First-principles data

crystal & symmetry & theory & reciprocal of the direction-averaged inverse hole effective mass [m₀] \\
\hline
SrCaAg$_4$S$_4$ & C2/m & MS-B86bl & 0.459 \\